Computed values

gaseous InMe3(NH3), name: amminetrimethylindium
functional: ωB97X-D3(BJ)
centre-to-ligand In–C distance: 2.167 Å
In-N internuclear distance: 2.421 Å
angle C-In-C: 119 degrees
bond angle ∠(C–In–N): 96 degrees